Simulation summary

[PBEsol] Si: silicon with 2 P added and 3 Si removed, structure dfc405: energy relative to the starting structure = 0.34 eV